Q: What does DFT (r2SCAN) give for orthorhombic Al₅La₂Pt₃ in Ibam?
A: The ηQ(La) is 0.03.

Task: estimate the DFT (r2SCAN) result for Rh2Pt in Immm.
Answer: ηQ(Rh) 0.09, EFG tensor eigenvalue Vzz for Pt -1.57 ×10²¹ V/m² and ηQ(Pt) 0.40

Task: estimate the DFT (r2SCAN) result for tetragonal CaGePtSi₂ in I4mm.
Answer: ηQ(Si) 0.13

Task: estimate the DFT (r2SCAN) result for monoclinic Mo₂Pt₂Rh₅ in C2/m.
Answer: ηQ(Mo) 0.34, EFG tensor eigenvalue Vzz for Pt 5.95 ×10²¹ V/m² and ηQ(Pt) 0.25

Task: estimate the r²SCAN+rVV10 result for orthorhombic EuHgRbSe₃ in Cmcm.
Answer: ηQ(Rb) 0.26, EFG tensor eigenvalue Vzz for Hg -18.5 ×10²¹ V/m² and ηQ(Hg) 0.33

Task: estimate the DFT (r2SCAN) result for tetragonal Al₂AuIr₂MnTi₂ in P4̄m2.
Answer: ηQ(Au) 0.00, Au quadrupolar coupling constant CQ (absolute value) 56.3 MHz and highest Au NQR frequency 28.2 MHz

Q: What does DFT (r2SCAN) give for monoclinic Pd₂Pt₄Rh₃ in C2/m?
A: The ηQ(Pd) is 0.21.

Task: estimate the DFT (r2SCAN) result for orthorhombic Au₃LaNi₂ in Imm2.
Answer: ηQ(La) 0.35

Task: estimate the DFT (r2SCAN) result for monoclinic Ag₂F₆P in C2/c.
Answer: ηQ(Ag) 0.13

Task: estimate the DFT (r2SCAN) result for orthorhombic Mn₂Pt₅Rh in Pbam.
Answer: ηQ(Mn) 0.64

Task: estimate the DFT (r2SCAN) result for Ag6HgF12 in R-3.
Answer: ηQ(Ag) 0.43, EFG tensor eigenvalue Vzz for Hg 8.13 ×10²¹ V/m², ηQ(Hg) 0.00, Hg quadrupolar coupling constant CQ (absolute value) 76.1 MHz and highest Hg NQR frequency 38.1 MHz

Q: What does DFT (r2SCAN) give for monoclinic K₂O₆OsTl₂ in C2/m?
A: The ηQ(Tl) is 0.30.